crystal, space group, case, method, remark, result
NaCl-type InP, -, -, PBEsol, -, average DOS within approximately ±0.4 eV of the Fermi level 0.449 states/eV per atom
Mg14InBi, P4/mmm, "neutral In-on-Mg antisite (site 3 of 5), 32-atom cell", r²SCAN, -, average outward displacement of the defect's nearest neighbors 0.019 angstrom; largest atomic shift in the host crystal 0.094 angstrom
NbS₂, P6̄m2, "two-dimensional crystal, 1-layer", r2SCAN+D3(BJ), -, average nearest-neighbor distance 2.476 angstrom; vertical distance between the top and bottom atoms 3.104 angstrom; unit cell dimension a 3.341 angstrom
TaRu₂Rh, P4/mmm, "neutral Ta on the Rh site, 32-atom cell, chemical potentials of the pure elements", BEEF-vdW, doubtful: it includes the strain energy of another functional's geometry, ΔE_f 1.16 eV
ordered HfS₀.₅Te₁.₅, C2/m, -, rVV10, -, cell volume per atom 30.6 A^3/atom
GaMoO4F, P4/nmm, -, SevenNet-l3i5+D3(BJ) (machine-learned potential), -, cell volume per atom 13.4 A^3/atom
FeCo₃Ga₂, P4/mmm, -, HSE12s, -, calculated E_gap 0.00 eV
NbCo2Ni, R-3m, -, PBEsol, -, calculated E_gap 0.00 eV